First-principles data

Compound, Symmetry, System, Theory, Remark, E_surf [J/m^2]
(100) tetragonal CoTi₄ surface, I4/m, 7.0 Å thick layer, DFT (PBEsol), -, 2.20
(110) orthorhombic Sn₄Ru surface, Ccce, 8.2 Å thick layer, hybrid DFT (HSE06), doubtful: it includes the strain energy of another functional's geometry, 0.83
La3PdZn, C2/m, "(100) surface, 8.2 Å film", DFT (PBEsol), -, 0.98
(10-10) hexagonal CrV₂B₆ surface, P6/mmm, 17.8 Å thick layer, DFT (PBEsol), -, 3.42
(110) tetragonal Co₄Ir surface, I4/m, 7.9 Å thick layer, DFT (PBEsol), -, 3.02
(100) orthorhombic La₃B₂N₄ surface, Immm, 7.2 Å thick layer, N12, doubtful: it includes the strain energy of another functional's geometry, 1.22
(100) tetragonal Al₂GaBN₄ surface, I-4, 8.5 Å thick layer, hybrid DFT (HSE06), doubtful: it includes the strain energy of another functional's geometry, 5.14
(100) orthorhombic NbSrO₃ surface, Pnma, 11.3 Å thick layer, DFT (PBEsol), -, 1.40
(100) tetragonal In₃Zn₂ surface, P4/mbm, 3.6 Å thick layer, r²SCAN+SOC, -, 0.60
(010) monoclinic TlSrO₂Br surface, P2₁/m, 8.7 Å thick layer, hybrid DFT (HSE06), -, 0.35
(100) orthorhombic IrZrP surface, Pnma, 13.0 Å thick layer, GAM, doubtful: it includes the strain energy of another functional's geometry, 2.52
(001) tetragonal NbScGe surface, I4/mmm, 22.2 Å thick layer, PET-MAD-S 1.6 (machine-learned potential), -, 1.08
(110) tetragonal CrWB₂ surface, I4₁md, 6.4 Å thick layer, PET-OMat-S (machine-learned potential), -, 2.60
Pd7CuAs2, I4/mmm, "(100) surface, 4.0 Å film", optB88-vdW, doubtful: it includes the strain energy of another functional's geometry, 1.32
(010) orthorhombic ordered Hg₀.₂Zn₀.₈Te surface, Imm2, 10.9 Å thick layer, Stillinger-Weber (force field), -, 0.70
(001) orthorhombic MoHfGe surface, Pnma, 12.4 Å thick layer, DFT (PBEsol), -, 2.37